- MgCuNiAl (space group F-43m), in the MgPtNiAl lattice: DFT (LDA) net magnetic moment 0.00 μB per atom
- RuCo2Ni2 (space group R-3m): HISS net magnetic moment 1.45 μB per atom
- Cu2FeSiS4 (space group I-42m): DFT-HSE06 (remark: not the ground state) net magnetic moment 0.50 μB per atom
- NaGaVO4 (space group I-4): r²SCAN+D3(BJ) net magnetic moment 0.14 μB per atom
- MgFeNi2C (space group P4/mmm), -0.5% strain applied along the [100] axis: DFT-PBEsol net magnetic moment 0.02 μB per atom
- CrGa2S4 (space group P-3m1), -1.5% (0001) biaxial strain: r²SCAN+rVV10 net magnetic moment 0.55 μB per atom
- Cu2MnSiSe4 (space group I-42m), on the lattice of Cu2CdSiSe4: SCAN net magnetic moment 0.62 μB per atom
- TiCoGe (space group P-62m), +2.4% (0001) biaxial strain: DFT-r2SCAN (remark: doubtful: the cells may be in different spin or electronic states, so their differences needn't come from the stated change) net magnetic moment 0.41 μB per atom
- EuAg2Zn2 (space group I4/mmm), in the CaAg2Zn2 lattice: DFT-r2SCAN net magnetic moment 1.45 μB per atom
- Pt2NiGa (space group P4/mmm), +2.25% shear strain between [001] and [100]: LDA (VWN) net magnetic moment 0.00 μB per atom
- La6CoO12 (space group R-3): optB88-vdW net magnetic moment 0.16 μB per atom
- Cu2Co2PtNi (space group P4/mmm), +1% (001) biaxial strain: DFT-HSE06 net magnetic moment 0.95 μB per atom